Calculated properties

PBEsol gives a single W adatom on Pt(111) with a quarter monolayer of I (remark: it has partly or wholly broken a bond of the surface; the added element's arrangement is assumed) a shortest interatomic distance to Pt at the top of the lowest hopping barrier of 2.35 Å, a perpendicular height at the transition state for the most favourable hop, referenced to the clean surface's highest atom of -0.48 Å, a net atomic charge from Bader analysis at the saddle of the easiest hop of 1.25 e and a magnitude of the adatom's Hirshfeld spin moment at the transition state of the lowest-barrier hop of 0.00 Bohr magnetons.